amorphous Ga-Zn mixed oxide with a molar Ga-to-Zn ratio of 2:1, O atom (bonded to 1 Ga and 3 Zn; 3.16 Å from the defect) at an O vacancy holding two H (charge 0; as two H on metals; the missing O was bonded to 2 Ga and 1 Zn; nearest metals Ga at 2.0 Å, Zn at 2.0 Å, Ga at 2.3 Å, Ga at 3.2 Å and Ga at 3.2 Å) by HSE06 on r2SCAN geometries (remark: such values missed their lab check; a learned potential made the glass) → C_Q (e²qQ/h) of ¹⁷O 2.78 MHz